Calculated properties

Ta3Nb2Ag [P4/mmm] by AM05 => electronic density of states near the Fermi level (within about 0.2 eV) 0.930 states/eV per atom
P2Se3 (diphosphorus triselenide) [P-3m1], on the lattice of As2Se3 by HSE06+D3(BJ) => calculated direct gap Eg,dir 0.791 eV
MgSc2ZrO [P4/mmm] by HISS (remark: without LO-TO splitting) => highest optical phonon frequency at Γ 454 cm^-1
Ti2VAu [Ama2] by r2SCAN (remark: doubtful: the average over energy may be far from the value at the Fermi level itself, and can even change the other way) => electronic density of states near the Fermi level (within about 0.2 eV) 0.788 states/eV per atom
TiFeNiAl [F-43m], +1.5% biaxial strain in the (001) plane by mBEEF => calculated band gap 0.0 eV
Ba2Bi2O5 [Ima2], on the lattice of Ba2In2O5 by vdW-DF2 => electronic density of states near the Fermi level (within about 0.4 eV) 0.138 states/eV per atom
PtGe2 (platinum digermanide) [Pnnm], +2% biaxial strain in the (001) plane, other dimensions held by PBEsol => lowest zone-center optical phonon frequency (negative if imaginary) 73.65 cm^-1
SrMgS2O8 [R-3], -1.5% biaxial strain in the (0001) plane by MACE-MPA-0 (machine-learned potential) => E_strain 2.456 meV atom⁻¹, avg. in-plane stress (+ = tension) -2.181 GPa
Ge3Si2C [I-4m2], at 10 GPa by LDA => electronic density of states near the Fermi level (within about 0.2 eV) 0.052 states/eV per atom
Ca6Te2Se3 [C2/m] by LDA (remark: without LO-TO splitting) => highest optical phonon frequency at Γ 248 cm^-1
GaAlB2N4 [Amm2] by HSE06+BSE => BSE refractive index at 589 nm 2.290
cubic distrontium silicide [Fm-3m] by PBEsol on HSE06 bands + SOC => direction-averaged μe at 300 K 62.78 cm² V⁻¹ s⁻¹, mean electron mobility in the plane of strain at 300 K 62.78 cm² V⁻¹ s⁻¹, out-of-plane electron mobility at 300 K under in-plane strain 62.78 cm² V⁻¹ s⁻¹, μp at 300 K (isotropic average) 15.60 cm² V⁻¹ s⁻¹, hole mobility at 300 K averaged over directions in the strained plane 15.60 cm² V⁻¹ s⁻¹, μh (300 K, perpendicular to the strained plane) 15.60 cm² V⁻¹ s⁻¹
InAlP2 [P-4m2], +3% biaxial strain in the (100) plane by r2SCAN => static dielectric constant ε0 11
Sn4TiS4Se6 [P3m1] by PET-OMAD-S+D3(BJ) (machine-learned potential) => Voigt–Reuss–Hill shear modulus 24.83 GPa, Young's modulus (Voigt–Reuss–Hill average) 62.83 GPa, C11 119.1 GPa, C12 36.20 GPa, C13 23.50 GPa, C33 45.58 GPa
GeSi7 [Amm2] by MN15-L => calculated direct gap Eg,dir 0.988 eV
La2YMoO6 [P1] by HISS (remark: not the ground state) => net magnetization 0.3 μB per atom
YZnBC [P4/nmm] by HSE06 => calculated band gap 0.0 eV
TiVBr6 [P-31m] by rVV10 => formation enthalpy -1.4 eV/atom
RbHg2InSe4 [I222] by PET-MAD-S 1.6+D3(BJ) (machine-learned potential) => lowest zone-center optical phonon frequency (negative if imaginary) 23.19 cm^-1
AgSn2 [C2/m] by PBEsol+SOC => electronic density of states near the Fermi level (within about 0.2 eV) 0.402 states/eV per atom
NbMo5 [Cmmm] by PET-OMat-S (machine-learned potential) => bulk modulus 236 GPa
Lu2InSn3O6 [C2/m] by r2SCAN => volume 16 Å³/atom
Mg2Pb2SnS5 [R3m], at 3 GPa by PET-MAD-S 1.6 (machine-learned potential) => lowest zone-center optical phonon frequency (negative if imaginary) 39.63 cm^-1
Cs2Rb2NaLi3S4 [Fmm2] by r2SCAN+D3(BJ)-ATM => CBM effective mass 0.34 m_e